## entrance-channel complex of the gas-phase Sc(C2H5)Cl2 + Zn(C2H5)2 → Sc(C2H5)2Cl + Zn(C2H5)Cl exchange reaction, multiplicity: singlet
ωB97X-D3(BJ) results
d(Sc–Cl) for the bond broken by the reaction: 2.36 Å
bond order (Mayer) of the Sc–Cl bond broken on going from reactants to products: 0.94
d(Zn–C) for the bond broken by the reaction: 2.26 Å
bond order (Mayer) of the Zn–C bond broken on going from reactants to products: 0.40
Sc-C bond distance (bond that forms during the reaction): 2.20 Å
Sc–C Mayer BO (bond made in the reaction): 0.69

## gaseous ScCl2(NEt2)⁺, doublet, cation of: dichloro(diethylamido)scandium
ωB97X-D3(BJ) results
central atom–ligand distance d(Sc–Cl): 2.236 Å
internuclear separation R(Sc–N): 2.156 Å
θ_Cl-Sc-Cl: 129 deg
smallest angle subtended at scandium by its chlorine and nitrogen neighbours: 111 deg
widest Cl–Sc–N angle: 112 deg